{"compound": "niobium trialuminide", "space_group": "I4/mmm", "system": "D0₂₂, uniaxial tension along [101], other stresses relaxed", "method": "PBEsol", "true stress in tension at 15% strain [GPa]": 21.0, "true stress in tension at 16.5% strain [GPa]": 21.1, "true stress in tension at 17.5% strain [GPa]": 21.0, "true stress in tension at 18.8% strain [GPa]": 20.6, "true stress in tension at 20% strain [GPa]": 19.8}
{"compound": "β-trisilicon tetranitride", "system": "vanadium substitutional on Si, charge state +1", "method": "r²SCAN", "distance of the vanadium atom from its nominal lattice position [Å]": 0.06}